| Crystal | Symmetry | Theory | D(E_F) [per eV per atom] |
|---|---|---|---|
| NiZn15 | P-6m2 | DFT-r2SCAN | 0.16 |
| skutterudite CePt4Ge12 | - | DFT-r2SCAN | 0.60 |
| Pd2CuAgAu4 intermetallic | P4/mmm, #123 | DFT-r2SCAN | 0.31 |
| Y8Au3Te4Se | R-3m, #166 | r2SCAN+rVV10 | 0.68 |
| Ca2Pd3Al9 intermetallic | C2/c, #15 | DFT-r2SCAN | 0.17 |
| titanium nickel germanide Ti2Ni9Ge | P4/mmm, #123 | DFT-r2SCAN | 0.20 |
| Sc6PtP2S3 | C2/m, #12 | DFT-r2SCAN | 0.48 |
| Ba2CuAgP2 | P-6m2 | r2SCAN+rVV10 | 0.032 |
| NdCo3P2 | Pmmn | DFT-r2SCAN | 0.47 |
| Bi3TeSe3 | P2_1/m, #11 | r2SCAN+rVV10 | 0.36 |
| Mn2Co | C2/m | DFT-r2SCAN | 0.59 |
| RhAl2 intermetallic | I4/mmm, #139 | DFT-r2SCAN | 0.26 |
| TaNbPt intermetallic | Fmm2, #42 | DFT-r2SCAN | 0.75 |
| titanium sulfide Ti5S8 | Pm, #6 | r2SCAN+rVV10 | 0.46 |
| Ca8Ir2Au intermetallic | Cm, #8 | DFT-r2SCAN | 0.43 |
| Hf12Al3Sn | P4/mmm | DFT-r2SCAN | 0.72 |